Calculated properties

Calculations on monoclinic Sr₂CuNiN₂ (space group P2₁/c) with r2SCAN yield an energy of formation of -0.58 eV per atom.